{"formula": "4H-SiC", "sg": "P63mc", "case": "Be on Si's site next to vanadium (V, which isn't a vacancy) on Si's site, 4H polytype, charge -2, spin 1/2, on the hexagonal site of Si and the quasi-cubic site of Si, about Cs symmetry, nucleus: Si with 4 C at 1.85 to 1.89 Å, 2.96 Å from the atom with the most spin, mean of 2 alike", "xc": "HSE06", "remark": "the isotropic part lacks core polarization", "smallest-magnitude principal value of the ²⁹Si hyperfine tensor [MHz]": -25.0, "²⁹Si hyperfine parameter A2 (principal values ordered by magnitude) [MHz]": -25.5, "²⁹Si principal hyperfine coupling constant of largest magnitude [MHz]": -29.8}
{"formula": "c-Si", "case": "Be_i, charge +1, spin 1/2, about D3d symmetry, nucleus: Si with 4 Si at 2.35 to 2.36 Å, 5.92 Å from the atom with the most spin, mean of 2 alike", "xc": "HSE06", "remark": "rough, as it's sensitive to the k-mesh; the isotropic part lacks core polarization", "smallest-magnitude principal value of the ²⁹Si hyperfine tensor [MHz]": -5.12, "²⁹Si hyperfine parameter A2 (principal values ordered by magnitude) [MHz]": -5.12, "²⁹Si principal hyperfine coupling constant of largest magnitude [MHz]": -7.02}
{"formula": "α-quartz SiO2", "sg": "P3221, #154", "case": "Hf_Si-Mg_Si complex, charge -1, spin 1/2, about C1 symmetry, nucleus: Si with 4 O at 1.58 to 1.64 Å, 3.32 Å from the atom with the most spin", "xc": "HSE06", "remark": "HSE06, which gave the structure, may spread the hole too far; the isotropic part lacks core polarization", "smallest-magnitude principal value of the ²⁹Si hyperfine tensor [MHz]": 7.25, "²⁹Si hyperfine parameter A2 (principal values ordered by magnitude) [MHz]": 9.11, "²⁹Si principal hyperfine coupling constant of largest magnitude [MHz]": 10.1}